Simulation summary

We ran r²SCAN+rVV10 on the reaction B-C + H2 → B-H + H-C of one molecule with one B-C bond in amorphous SiBCN (hydrogen content 8 at.%, cell composition Si28B24N54C8H10) (at one 1.72 Å bond picked for a low transition state, with the attacked B bonded to 1 N and 2 C, and the leaving C to 4 B at angles of 87°, 109° and 119° to the bond, at the transition state) (remark: the glass is a bond-switching model; other bonds change too) and found that its Bader charge on the attacked B atom is 1.94 e, its partial charge (Bader) on the leaving C is -2.24 e, its AIM charge on the attacking hydrogen atom from the reactant molecule is -0.36 e and its atoms-in-molecules (AIM) net charge of the transferred hydrogen is 0.09 e.